First-principles data

Task: estimate the DFT-r2SCAN result for Sc4SnSiN (Cmcm).
Answer: magnetic moment per atom 0.1 μB/atom

Task: estimate the DFT-r2SCAN result for MoZr2B6 (P6/mmm).
Answer: magnetic moment per atom 0.1 μB/atom

Task: estimate the r²SCAN+rVV10 result for C10H16CdN6NiO2 (C2/c).
Answer: magnetic moment per atom 0.0 μB/atom

Q: What does r²SCAN+U+rVV10 give for RbCu2HgCl6 (P-1)?
A: The magnetic moment per atom is 0.0 μB/atom.